1. amorphous InGaZnO4 of low density (5.53 g/cm³), O atom (of a hydroxyl; neighbours Ga at 1.88 Å (which has 4 O), Zn at 2.09 Å (4 O), Zn at 2.12 Å (5 O); H at 0.976 Å; 0.98 Å from the defect) at interstitial H (charge +1; as a hydroxyl; nearest metals Ga at 2.3 Å, Zn at 2.6 Å, Zn at 2.7 Å, Ga at 2.9 Å and In at 3.1 Å), 1 eV broadening, energy scale calibrated to ZnO's measured peak: r²SCAN with a full core hole (remark: such values missed their lab check; a learned potential made the glass) O K-edge absorption onset at a cross section of 0.25 Mb 534.49 eV, O K-edge XAS centroid (528–548 eV) 539.31 eV, oxygen K-shell absorption peak energy Ep (only peak) 537.8 eV